{"compound": "a-W4N", "system": "without spin polarization, covalent radii sum plus 0.45 Å tolerance for neighbours", "method": "r2SCAN meta-GGA", "remark": "a learned potential made the glass", "mean number of W neighbors around N": 5.28, "mean number of N neighbors around W": 1.32, "mean number of W neighbours of W": 12.25}